Calculated properties

H/Ge(110) surface, H-covered everywhere but the reaction site, reaction GeCl2(g) → GeCl2* (addition to dangling bonds; the Ge atom bridges the two sites) at two bonded surface atoms (bare Ge and bare Ge), 1.36 nm² cell by r2SCAN+rVV10 => Ge-Ge distance at the transition state (a bond that the reaction forms, shorter of two) 2.63 Å, Ge-Ge distance at the transition state (a bond that the reaction forms, longer of two) 3.19 Å, ν_i(TS), lower bound 39 1/cm